C<sub>7</sub>H<sub>7</sub>MnN<sub>7</sub>O (Cc, #9) was studied in r2SCAN+rVV10, where its electrons per atom (filled shells, Mn 3d) equals 5.2, its band centre from the valence band top (filled shells, Mn 3d) equals -1.97 eV, its electrons per atom (filled shells, C 2p) equals 2.5, its band centre from the valence band top (filled shells, C 2p) equals -6.07 eV, its electrons per atom (filled shells, O 2p) equals 4.6 and its band centre from the valence band top (filled shells, O 2p) equals -5.43 eV. Within r2SCAN, Ir2SnSi2 (I4/mmm) is found to have an electrons per atom (filled shells, Si 3p) of 2.6 and a band centre from the Fermi level (filled shells, Si 3p) of -5.86 eV. Within r2SCAN, Sc<sub>2</sub>Pd<sub>5</sub>Sn (Pbam, #55) is found to have an electrons per atom (filled shells, Sc 3d) of 1.7, a band centre from the Fermi level (filled shells, Sc 3d) of -3.32 eV, an electrons per atom (filled shells, Pd 4d) of 9.3, a band centre from the Fermi level (filled shells, Pd 4d) of -3.69 eV, an electrons per atom (filled shells, Sn 5s) of 1.4 and a band centre from the Fermi level (filled shells, Sn 5s) of -8.50 eV. Within r2SCAN, α-Dy<sub>2</sub>S<sub>3</sub> is found to have an electrons per atom (filled shells, Dy 5d) of 1.8, an electrons per atom (filled shells, S 3p) of 4.7 and a band centre from the valence band top (filled shells, S 3p) of -2.36 eV. Within r2SCAN, Hf<sub>2</sub>Pt<sub>2</sub>InBi (I-42d, #122) is found to have an electrons per atom (filled shells, Hf 5d) of 2.9, a band centre from the valence band top (filled shells, Hf 5d) of -2.50 eV, an electrons per atom (filled shells, Pt 5d) of 8.8, a band centre from the valence band top (filled shells, Pt 5d) of -4.05 eV, an electrons per atom (filled shells, In 5s) of 1.2 and a band centre from the valence band top (filled shells, In 5s) of -6.07 eV. SrZn<sub>2</sub>GaSi (I4mm, #107) was studied in r2SCAN, where its electrons per atom (filled shells, Si 3p) equals 3.8 and its band centre from the Fermi level (filled shells, Si 3p) equals -2.94 eV. Within r2SCAN, La<sub>4</sub>PtN<sub>2</sub> (Cmcm, #63) is found to have an electrons per atom (filled shells, N 2p) of 3.9 and a band centre from the Fermi level (filled shells, N 2p) of -2.82 eV. Within r2SCAN, Ru<sub>2</sub>Zn<sub>3</sub> (P4<sub>1</sub>32, #213) is found to have an electrons per atom (filled shells, Ru 4d) of 7.6, a band centre from the Fermi level (filled shells, Ru 4d) of -3.27 eV, an electrons per atom (filled shells, Zn 3d) of 10 and a band centre from the Fermi level (filled shells, Zn 3d) of -7.71 eV.